Computed values

MgZn3W4O16 (P2), Se substituting for O (site 8 of 8), 1 in 32 by HSE06 => a-axis lattice constant 6.778 Å, length of lattice vector b 5.928 Å, c-axis length 6.921 Å, ⟨dNN⟩ at the dopant site 2.342 Å, relative variation of the volume per atom 5.146 %